Simulation summary

DFT-r2SCAN predicts that Ti2W (space group P-3m1, #164) has a field gradient Vzz (Ti) of 0.27 ×10²¹ V/m², a field gradient's asymmetry (Ti) of 0.00, a quadrupole coupling size (Ti) of 1.64 MHz, a highest NQR line (Ti) of 0.351 MHz, a field gradient Vzz (W) of -16.3 ×10²¹ V/m² and a field gradient's asymmetry (W) of 0.00. DFT-r2SCAN predicts that Fe2HfSb (space group P6_3/mmc, #194) has a states at the Fermi level of 0.55 per eV per atom. DFT-r2SCAN gives Y2PdAu3Al4 (space group P-4m2, #115) a mean Bader charge (Y) of 1.78 e, a mean Bader charge (Pd) of -1.65 e, a mean Bader charge (Au) of -2.86 e and a mean Bader charge (Al) of 1.67 e. DFT-r2SCAN predicts that MgIrPdGa (space group F-43m, #216) has a states at the Fermi level of 0.36 per eV per atom. r2SCAN+rVV10 predicts that CeSc2Br6 (space group C2/m, #12) has a field gradient Vzz (Sc) of 1.05 ×10²¹ V/m², a field gradient's asymmetry (Sc) of 0.96, a quadrupole coupling size (Sc) of 5.56 MHz and a highest NQR line (Sc) of 1.07 MHz. r2SCAN+U+rVV10 shifted to the HSE06 gap predicts that NiMnI4 (space group R-3m, #166) has a calculated onset above band gap of 0.39 eV, an onset of direct absorption at 10 per μm of 3.03 eV, a direct absorption at 589 nm of 0.00 per μm and an efficiency of an ideal solar cell 0.5 μm thick by direct absorption of 10.3 %. r2SCAN+rVV10 gives CsAgZrTe3 (space group P2_1/m, #11) a formation energy of -1.0 eV per atom. DFT-r2SCAN predicts that Mo2Ir3Zn (space group P4/mmm, #123) has a formation energy of -0.3 eV per atom. DFT-r2SCAN gives Ca2ZnGe2 (space group C2/m) a volume of 22 Å³ per atom. r2SCAN+rVV10 gives C11H13CuN5O4 (space group P-1, #2) an electrons per atom (filled shells, N 2p) of 3.6, a band centre from the valence band top (filled shells, N 2p) of -4.64 eV, an electrons per atom (filled shells, H 1s) of 0.6 and a band centre from the valence band top (filled shells, H 1s) of -5.88 eV. r2SCAN+rVV10 predicts that Cd3SeS2 (space group Fdd2, #43) has a distance to the next valence band of 0.00 eV. DFT-r2SCAN predicts that YNi4In8 (space group I4/mmm, #139) (remark: metallic, and in good metals electrons carry most of the heat) has a bulk over shear modulus of 2.25, a longitudinal sound speed of 4.28 km/s, a transverse sound speed of 2.26 km/s, a mean sound speed of 2.53 km/s, a Debye temperature of 284 K and a minimum lattice thermal conductivity of 0.70 W/(m K).